| compound | space group | case | theory | remark | result |
|---|---|---|---|---|---|
| La5 O12 Sm3 | P3m1 | (01-11) face | r2SCAN | - | γ_surf 0.97 J m-2 |
| CsPmTe2 | R-3m | - | r²SCAN+rVV10 | 4f moments left out | net magnetization 0.00 μ_B/atom |
| Mg2P7Br | P-31m | - | HSE06 | - | computed bandgap 3.13 eV |
| B1 K3 P2 | P4/mbm | - | r2SCAN | - | shear elastic modulus 11 GPa; tensile modulus 28 GPa |
| α-Sr2Cu(BO3)2 | - | - | r2SCAN | - | formation enthalpy -2.62 eV/atom |
| Ac3 Cd1 Na1 O6 | R-3c | - | HSE06 | - | computed minimum direct band gap 3.72 eV |
| Ga1 Na2 Sc1 Se4 | P2/m | - | HSE06 | - | atomic volume 23.8 Å³ per atom |
| Al2 Li1 Mg1 Sb1 Te3 | Cm | - | HSE06 | - | computed minimum direct band gap 2.22 eV; computed E_gap with SO coupling 1.95 eV |